Calculated properties

Compound & Symmetry & System & Method & Remark & Result \\
\hline
AlBP2 & P3m1 & - & PBE+D3(BJ) & - & mean density of states in a window of roughly ±0.4 eV centred on E$_{F}$ 0.308 states/eV per atom \\
MoGeSi & P2$_{1}$/m, No. 11 & +3% [100] uniaxial strain, lateral dimensions fixed & DFT (PBE) & - & mean density of states in a window of roughly ±0.4 eV centred on E$_{F}$ 0.153 states/eV per atom; energy relative to the unstrained structure 12.23 meV atom⁻¹; uniaxial stress σ (positive in tension) 8.434 GPa \\
Ge$_{5}$SnSiC$_{5}$ & Pm, No. 6 & uniaxial [010] strain of +0.5% & r2SCAN meta-GGA & - & mean density of states in a window of roughly ±0.4 eV centred on E$_{F}$ 0.122 states/eV per atom \\
WSiC$_{2}$ & Cm, No. 8 & (001)-plane biaxial strain: -2.4%, cell clamped out of plane & DFT (PBEsol) & - & mean density of states in a window of roughly ±0.4 eV centred on E$_{F}$ 0.321 states/eV per atom; energy relative to the unstrained structure 26.39 meV atom⁻¹; average of the two in-plane principal stresses (tension taken as positive) -15.13 GPa \\
Al$_{8}$O$_{8}$TeSe$_{3}$ & C2/m, No. 12 & - & DFT (PBEsol) & doubtful & mean density of states in a window of roughly ±0.4 eV centred on E$_{F}$ 0.060 states/eV per atom \\
intermetallic Fe$_{2}$PtNi$_{9}$ & P4/mmm, No. 123 & uniaxial [100] strain of +2% & DFT (PBE) & - & mean density of states in a window of roughly ±0.4 eV centred on E$_{F}$ 1.096 states/eV per atom; spin polarisation near the Fermi level -54.59 %; maximum spin magnetic moment on a single atom 2.899 μ_B; energy relative to the unstrained structure 2.262 meV atom⁻¹; uniaxial stress σ (positive in tension) 3.180 GPa \\
hafnium titanium vanadium oxide HfTiV$_{2}$O$_{8}$ & Cmm2, No. 35 & +2% (010) biaxial strain & r2SCAN meta-GGA & - & mean density of states in a window of roughly ±0.4 eV centred on E$_{F}$ 0.319 states/eV per atom; spin polarisation near the Fermi level 99.96 %; maximum spin magnetic moment on a single atom 1.201 μ_B; energy relative to the unstrained structure 25.26 meV atom⁻¹; average of the two in-plane principal stresses (tension taken as positive) 11.46 GPa \\
intermetallic FeCo$_{2}$Pt & Cm, No. 8 & uniaxial [001] strain of +1.5% & r2SCAN meta-GGA & - & mean density of states in a window of roughly ±0.4 eV centred on E$_{F}$ 0.820 states/eV per atom; spin polarisation near the Fermi level -67.73 %; maximum spin magnetic moment on a single atom 3.100 μ_B \\
intermetallic AgCuAl$_{3}$ & P3m1, No. 156 & - & DFT (PBEsol) & - & mean density of states in a window of roughly ±0.4 eV centred on E$_{F}$ 0.281 states/eV per atom \\
Zr3VO8 & Pm-3m & - & DFT-LDA & - & mean density of states in a window of roughly ±0.4 eV centred on E$_{F}$ 0.214 states/eV per atom; spin polarisation near the Fermi level 99.45 %; maximum spin magnetic moment on a single atom 1.025 μ_B \\
tantalum niobium selenide TaNb$_{3}$Se$_{8}$ & P2/m, No. 10 & uniaxial [100] strain of -0.75% & DFT (PBEsol) & - & mean density of states in a window of roughly ±0.4 eV centred on E$_{F}$ 0.646 states/eV per atom \\
Nb2ReS8W & Pmm2, orthorhombic & -2% biaxial strain in the (001) plane & r²SCAN+D3(BJ) & - & mean density of states in a window of roughly ±0.4 eV centred on E$_{F}$ 0.251 states/eV per atom; energy relative to the unstrained structure 7.567 meV atom⁻¹; average of the two in-plane principal stresses (tension taken as positive) -3.253 GPa \\
intermetallic Nb$_{7}$Pt$_{6}$ & R$\bar{3}$m, No. 166 & in the unit cell of Nb$_{7}$Ni$_{6}$ & DFT (PBEsol) & - & mean density of states in a window of roughly ±0.4 eV centred on E$_{F}$ 0.660 states/eV per atom \\
tantalum niobium nitride Ta$_{3}$NbN$_{4}$ & C2/c, No. 15 & - & DFT (PBE) & - & mean density of states in a window of roughly ±0.4 eV centred on E$_{F}$ 0.168 states/eV per atom \\
PtNi$_{7}$Ge$_{7}$Si & Cm, No. 8 & - & DFT (PBE) & - & mean density of states in a window of roughly ±0.4 eV centred on E$_{F}$ 0.302 states/eV per atom \\
intermetallic MnFePtNi$_{9}$ & Amm2, No. 38 & - & DFT (PBE) & - & mean density of states in a window of roughly ±0.4 eV centred on E$_{F}$ 1.105 states/eV per atom; spin polarisation near the Fermi level -39.92 %; maximum spin magnetic moment on a single atom 3.169 μ_B \\